Calculated properties

Task: estimate the r2SCAN+rVV10//rev-vdW-DF2 result for NH3(ads) on Rh(100) (periodic surface cell of 1.16 square nanometres) (remark: at best metastable in rev-vdW-DF2; a forced packing, past saturation).
Answer: mean adsorption energy per adsorbate at 8.6 per nm² (negative values mean binding) -0.57 eV

Task: estimate the optB88-vdW//rev-vdW-DF2 result for an adlayer of tmeda on Al-terminated Ni2Al3(10-11) (1.93 nm² cell, tmeda: tetramethylethylenediamine) (remark: not checked against measurements).
Answer: mean adsorption energy per adsorbate at 0.5 per nm² (negative values mean binding) -1.77 eV, mean adsorption energy per adsorbate at 1.0 per nm² (negative values mean binding) -1.69 eV, mean adsorption energy per adsorbate at 1.6 per nm² (negative values mean binding) -1.53 eV and mean adsorption energy per adsorbate at 2.1 per nm² (negative values mean binding) -1.40 eV